Calculated properties

* Zr4TiC4 [I4/m]: AM05 (remark: doubtful: it includes the strain energy of another functional's geometry) formation energy -0.80 eV/atom
* CrCoPt6 [P4mm]: PET-OMat-S (machine-learned potential) formation energy -0.16 eV/atom
* In3SbAs2 [Imm2]: SCAN (remark: doubtful: it includes the strain energy of another functional's geometry) formation energy -0.26 eV/atom
* Mg4ZrTiFe2Rh8 [I4/mmm]: PBEsol formation energy -0.51 eV/atom
* PdNi8CuSn2 [P3m1]: r2SCAN formation energy 0.04 eV/atom
* Sn4As3P [Pm-3m]: PBEsol formation energy -0.09 eV/atom
* chalcopyrite LiInS2: PET-OMat-S (machine-learned potential) formation energy -0.96 eV/atom
* TiPd2CoSi4 [Pm]: LDA (remark: doubtful: it includes the strain energy of another functional's geometry) formation energy -0.55 eV/atom
* V5W3Pd4 [I4mm], I4mm site ordering, fraction of unlike pairs = 33%: HSE06 (remark: doubtful: it includes the strain energy of another functional's geometry) formation energy -0.12 eV/atom
* Pb7Si [P-4m2]: PBEsol formation energy 0.37 eV/atom
* Ba3Fe2SnO9 [P-3m1]: LDA (remark: doubtful: it includes the strain energy of another functional's geometry) formation energy -2.33 eV/atom
* Ti3Sb4 [I4/mmm]: LAK (remark: doubtful: it includes the strain energy of another functional's geometry) formation energy -0.23 eV/atom